Ca8Pd5AuZn2 (Fmm2, No. 42) was studied in HSE06, where its DOS within ~0.4 eV of EF equals 0.371 states/eV per atom.
Within PBEsol, Ge on the Al site in FeSi-type PtAl (1 in every 16 substituted) is found to have a DOS within ~0.4 eV of EF of 0.125 states/eV per atom.
Within HSE06, Cs on the Ba site in BaYMnS4 (P21/m, No. 11) (1 in every 4 substituted) is found to have a DOS within ~0.4 eV of EF of 0.108 states/eV per atom, a spin polarization near EF of 99.70 %, a net spin magnetic moment per cell of 15 Bohr magnetons and a largest single-site spin moment (m_max) of 3.626 Bohr magnetons.
Within PBEsol, Si substituting for Al (next to 8 Al and 4 Zr) in ZrTi2Al5 (I4/mmm) (1 in 25) is found to have a DOS within ~0.4 eV of EF of 0.529 states/eV per atom.